Calculated properties

According to PBEsol, a neutral indium vacancy defect in In3GaAl2N6 [R3, No. 146] (24 atoms/cell) has a cell spin magnetic moment of 3 Bohr magnetons and a maximum local spin moment of 0.578 Bohr magnetons. At the PBEsol level, a neutral O interstitial in ZrMnZn4 [F-43m] (24-atom cell) shows an electronic density of states near the Fermi level (within about 0.4 eV) of 0.460 states/eV per atom, a DOS spin polarization near E_F of -37.79 %, a cell spin magnetic moment of 4.863 Bohr magnetons and a maximum local spin moment of 2.231 Bohr magnetons. According to r²SCAN, a cadmium atom occupying a gallium lattice site in NiGaF6 [R-3, No. 148] (substitution level 1/4) has an electronic density of states near the Fermi level (within about 0.4 eV) of 0.180 states/eV per atom, a DOS spin polarization near E_F of 44.40 %, a cell spin magnetic moment of 4.426 Bohr magnetons and a maximum local spin moment of 2.130 Bohr magnetons. At the LDA level, a neutral Sc interstitial in Sc3Ag3InSe8 [R-3m] (30-atom cell, from the pure elements) (remark: doubtful: it includes the strain energy of another functional's geometry) shows a defect formation energy of -4.50 eV. According to r²SCAN, the (001) surface plane of SnO2 [Fd-3m, No. 227] (11.2-Å-thick slab) has an E_vac − E_VBM of 6.53 eV. Experiment gives SnO2 (P42/mnm) an ionisation energy of 8.6 eV. At the SOGGA level, a sulfur atom occupying a fluorine lattice site in a sheet of AcFBrI (substitution level 1/9) shows a cell spin magnetic moment of 1 Bohr magnetons and a maximum local spin moment of 0.342 Bohr magnetons. At the WC level, a neutral gallium vacancy defect (site 1 of 3) in Ga3B2P5 [R3m, No. 160] (30 atoms/cell) shows a calculated gap between the highest occupied and lowest unoccupied levels of 0.000 eV. According to HSE06, a neutral In-on-Ge antisite in Sr3AuIn3Ge2 [P31m] (27-atom cell) has an electronic density of states near the Fermi level (within about 0.4 eV) of 0.249 states/eV per atom. According to HSEsol, a two-dimensional (2D) nanosheet of InSnCrF6 [P3, No. 143] (thickness of 2 layers) has a maximum local spin moment of 2.875 Bohr magnetons. At the SCAN+rVV10 level, the (100) surface of Mo2RuTe4 [P-1] (13.8 Å film) shows an E_vac − E_VBM of 4.69 eV. According to r²SCAN+rVV10, the (11-20) surface plane of Cd2ZnSe3 [P3m1, No. 156] (8.4-Å-thick slab) has a conduction band minimum below the vacuum level of 4.09 eV. According to HSE06+D3(BJ), Sb6S2Se4Te3 [P1, No. 1] has a calculated width of the largest electronic gap close to E_F of 0.570 eV and a calculated gap between the highest occupied and lowest unoccupied levels of 0.570 eV. According to HSE06, a neutral Te vacancy (site 1 of 3) in HgAl2SeTe3 [P1] (35-atom cell) has a calculated width of the largest electronic gap close to E_F of 1.939 eV and a calculated gap between the highest occupied and lowest unoccupied levels of 1.939 eV. According to r²SCAN, neutral copper on the magnesium site (next to 1 Cu, 12 Mg and 1 Y) in Mg11YCu [C2/m, No. 12] (52 atoms/cell) (remark: doubtful: a reported test of magnetic order or of stability may not show what is said of it) has a max. displacement of host atoms of 0.864 angstrom. At the PBEsol level, Ti7Al [Fm-3m, No. 225] shows an electronic density of states near the Fermi level (within about 0.4 eV) of 1.464 states/eV per atom. According to HSE06, the (110) surface plane of MgSc2Pd3 [P4/mmm, No. 123] (9.3-Å-thick slab) has an electronic density of states near the Fermi level (within about 0.2 eV) of 0.421 states/eV per atom. According to PBEsol, a ruthenium atom occupying an indium lattice site in CsCl-type PdIn (substitution level 1/16) has a substitution energy of 2.15 eV. At the EAM (force field) level, Pt2Ag3 [P42/m] shows a volume per atom of 15.8 Å³/atom. According to HSE06, the (100) surface plane of WCo2Pt [I-4m2, No. 119] (9.1-Å-thick slab) has an electronic density of states near the Fermi level (within about 0.2 eV) of 0.345 states/eV per atom, a DOS spin polarization near E_F of 19.06 % and a maximum local spin moment of 2.140 Bohr magnetons. At the HSE06 level, CaAuAgIn [F-43m, No. 216] (remark: doubtful: it includes the strain energy of another functional's geometry) shows a heat of formation of -0.45 eV per atom. According to WC, a vanadium atom occupying a titanium lattice site in Ti4CrGa3 [I4/mmm, No. 139] (substitution level 1/16) (remark: doubtful: it includes the strain energy of another functional's geometry) has a substitution energy of 0.73 eV. At the HISS level, the (100) surface of V4N3 [I4/mmm] (6.1 Å film) shows a calculated band gap E_g of 0.00 eV. According to r²SCAN, the (101) surface of Cu2ZnCl4 [I-42m] (14.2 Å film) has a specific surface energy of 0.12 J m-2. According to PBEsol, the (100) surface plane of CeCoGe3 [I4mm, No. 107] (8.5-Å-thick slab) has a net magnetization of 0.04 μB per atom.